Calculated properties

## gaseous OsO2F⁺, singlet, cation of: fluorodioxoosmium
ωB97X-D3(BJ) results
osmium–oxygen distance (centre to ligand): 1.641 Å
Os–F distance: 1.784 Å
F–Os–O interatomic angle: 125 deg
O–Os–O valence angle: 111 deg

## gaseous OsO4⁻, doublet, anion of: osmium tetroxide
ωB97X-D3(BJ) results
osmium–oxygen distance (centre to ligand): 1.733 Å
smallest oxygen–osmium–oxygen angle: 106 deg
largest O–Os–O bond angle: 116 deg